Computed values

Sc₂GeO₅ in No. 15 by r2SCAN meta-GGA => single-crystal elastic constant C46 2.0 GPa
LaCoNb2N4 in Cmcm by r2SCAN meta-GGA => average QTAIM atomic volume of La 16.8 Å3, average QTAIM atomic volume of Co 9.2 Å3, average QTAIM atomic volume of Nb 10.9 Å3, average QTAIM atomic volume of N 11.5 Å3
YMgPd₄Ga₂ in No. 166 by r2SCAN meta-GGA => per-atom electron population of the occupied Ga(4p) states 2.4, normalized first moment of the occupied Ga 4p projected density of states about E_F -3.18 eV
TiNi₆Zn in No. 123 by r2SCAN meta-GGA => magnetic moment per atom 0.16 μ_B/atom
Mo₅B₂As in No. 140 by r2SCAN meta-GGA => volume-normalised absorption cross-section of a small spherical particle in water over 400–700 nm 17 μm²/μm³, volume-normalised absorption cross-section of a small spherical particle in water over 700–1350 nm 2.8 μm²/μm³
NaPtPS4 in I4/mcm by r²SCAN shifted to the HSE06 gap => refractive index extrapolated to infinite wavelength 2.25, ε_inf 5.07, real refractive index (589 nm) 2.36, long-wavelength refractive-index anisotropy 0.497, birefringence at a wavelength of 589 nm 0.602, Abbe number 14
NiTeSe₂ in No. 4 by r²SCAN + SOC => energy separation of the spin-split valence bands 21 meV, k-linear spin-splitting coefficient of the valence band 0.16 eV Å, CB spin splitting 45 meV
LaPt2Ge3 in I4/mmm by r2SCAN meta-GGA => formation energy from the elements -0.80 eV/atom
ReO₃Cl in No. 14 by r²SCAN+rVV10 => effective mass of electrons 5.70 m₀
chalcopyrite BeSnAs₂ by r2SCAN meta-GGA => bulk modulus K 68 GPa
Sc₃Ru₂RhSn₃ in No. 189 by r2SCAN meta-GGA => ρλ product along the least favorable axis 22.2 ×10⁻¹⁶ Ω m²
AlPSe₂S₂ in No. 1 by r²SCAN+rVV10 => electron effective mass at 16° from the normal to the ab plane 0.51 m₀, electron effective mass in a direction tilted 6 degrees from the a axis 0.87 m₀, conduction-band effective mass at 16° to the b direction 0.92 m₀
YPd6O8 in Fm-3m by HSE06 hybrid DFT => calculated band gap 0.00 eV
Ni₃PtAl₄ in No. 123 by r2SCAN meta-GGA => interband imaginary permittivity ε″ at 3 eV 11, interband imaginary permittivity ε″ at 5 eV 8.2
Pd₆SnTe in No. 123 by r2SCAN meta-GGA => per-atom electron population of the occupied Pd(4d) states 9.4, normalized first moment of the occupied Pd 4d projected density of states about E_F -2.85 eV, per-atom electron population of the occupied Sn(5s) states 1.4, normalized first moment of the occupied Sn 5s projected density of states about E_F -7.97 eV, per-atom electron population of the occupied Sn(5p) states 2.4, normalized first moment of the occupied Sn 5p projected density of states about E_F -4.50 eV
MnRh3Al2 in P4/mmm by r2SCAN meta-GGA => unscreened free-electron (Drude) plasma energy 3.88 eV, minimum Drude plasma frequency over polarization directions 2.34 eV, ħω of the lowest plasmon 19.26 eV, plasmonic figure of merit −ε′/ε″ at 633 nm 0.07, total solar absorptance of an opaque surface 44 %, T_vis of a 10 nm film 26 %
Sc₃Al₂ in No. 136 by r2SCAN meta-GGA => Al–Al nearest-neighbor distance 2.67 Å, minimum scandium–aluminum bond distance d_min 2.86 Å
Ba5SiBi2 in Pnma by r²SCAN shifted to the HSE06 gap + SOC => refractive index extrapolated to infinite wavelength 3.67, ε_inf 13.5, real refractive index (589 nm) 3.20, long-wavelength refractive-index anisotropy 0.257, birefringence at a wavelength of 589 nm 0.459, direct absorption onset at α = 1 μm⁻¹ 0.73 eV
L12 VPd₃ by r2SCAN meta-GGA => formation energy from the elements -0.28 eV/atom
MoCrCoIr in No. 47 by r2SCAN meta-GGA => modulus of rigidity 121 GPa, E 303 GPa, transverse contraction ratio 0.26, density 12.5 g/cc, K 207 GPa, universal anisotropy index A^U 1.0
BaSrGaSi in No. 38 by r2SCAN meta-GGA => electric field gradient (EFG) V_zz at barium nuclei 2.93 ×10²¹ V/m², asymmetry parameter η of the Ba EFG tensor 0.25, absolute value of the nuclear quadrupole coupling constant of barium 16.7 MHz, highest-frequency Ba NQR line 8.46 MHz, electric field gradient (EFG) V_zz at strontium nuclei -3.10 ×10²¹ V/m², asymmetry parameter η of the Sr EFG tensor 0.57
Rb₂MnZrSe₄ in No. 70 by r²SCAN+rVV10 => atomic volume 33.3 Å³ per atom
Mg₂Pd₃In₃ in No. 193 by r2SCAN meta-GGA => calculated band gap 0.00 eV
Ca₃LaSe₄ in No. 139 by r²SCAN+rVV10 => T_vis of a 10 nm film 91 %, spectral extent of optical hyperbolicity 0.00 eV, avg. Im ε_inter for λ from 800 to 2500 nm 0.52
Sc3CuS in Cmcm by r2SCAN meta-GGA => single-crystal elastic constant C44 37.0 GPa, single-crystal elastic constant C55 47.4 GPa, single-crystal elastic constant C66 66.2 GPa
Sr₂MgAg₃Ga₄ in No. 115 by r2SCAN meta-GGA => spectral extent of optical hyperbolicity 0.00 eV, avg. Im ε_inter for λ from 800 to 2500 nm 33
Cs₃CeBi₂Se₆ in No. 12 by r²SCAN+rVV10 => energy separation to the next valence band of the same spin 1.38 eV, E_VBM − E_VBM(opposite spin) 1.39 eV
Y₄Rh₉Si₅ in No. 166 by r2SCAN meta-GGA => Fermi-level density of states 0.43 per eV per atom
Li₄FeNbTe₂O₁₂ in No. 1 by r²SCAN+U => effective mass of holes in a direction inclined at 9° to [110] 2.9 m₀, effective mass of holes in a direction inclined at 12° to [11̄0] 9.4 m₀
Tb3Ru4Al12 in P63/mmc by r2SCAN meta-GGA => formation energy from the elements -0.72 eV/atom
K2PuSnTe4 in P2/m by r²SCAN+rVV10 => N(E_F) with SOC 0.41 per eV per atom
BaMg₄Ag₂ in No. 166 by r2SCAN meta-GGA => formation energy from the elements -0.15 eV/atom